We ran r2SCAN ΔSCF on the O atom (of those within 4 Å) whose 1s level changes most at interstitial H (charge -1) in amorphous InGaZnO4 of low density (4.75 g/cm³) (remark: not checked against measurements; a learned potential made the glass; some sites aren't minima in HSE06; some sites include a lasting rearrangement of the glass; most sites probably have a lower form) and found that its O 1s binding energy shift scatter (1σ, 32 sites) is 0.47 eV.
We ran rev-vdW-DF2 on an ordered monolayer of the phosphonic acid C12H27O3P (R-PO(OH)2 → RPO3* + H2, R = dodecyl) on bare Ru(0001) (3.17 molecules per nm², 1 per cell) (remark: this kind of calculation missed its lab check; such tilts were far too large) and found that its angle between the chain axis and the surface normal is 58 deg.
We ran transition-state theory on r2SCAN+rVV10 on the reaction C5H9O2* + H2 → tBuCOOH + H* at a full inhibitor layer of pivalic acid (bound by tBuCOOH + OH* → C5H9O2* + H2O; 2.8 per nm²) on a-SiO2 slab with 4.1 surface OH per nm² (cell footprint 1.45 nm², gas pressure set to 10 Pa) (remark: this method missed its lab check on layers' densities and losses; one patch of a glass that a learned potential made; the slab has a lower form) and found that its E_a(from adsorbed state, 250 °C) in the Arrhenius rate law is 1.88 eV, its log₁₀ of the Arrhenius prefactor for the surface reaction starting from the adsorbed state, in s⁻¹, at 250 °C is 9.8, its log10 of the forward rate constant from the adsorbed state (s⁻¹) at 250 °C is -8.2, its log10 k_r (reverse reaction, k_r in s⁻¹) at 250 °C is 2.1 and its log10 of the reaction probability per impingement at T = 250 °C is -20.8.